{"formula": "gas-phase reaction ReCp(CO)2(PH3) → ReCp(CO)2 + PH3", "xc": "PBE0-D3(BJ)", "r(Re-P), leaving ligand, reactant geometry [Å]": 2.298, "total Mayer-Wiberg bond order to the leaving ligand": 0.75, "relaxed force constant of the cleaved bond, before cleavage [N/m]": 236, "QTAIM charge of the leaving ligand in the reactant [e]": 0.10, "electronic dissociation energy with fragments kept at their geometries in the reactant [kJ mol⁻¹]": 269}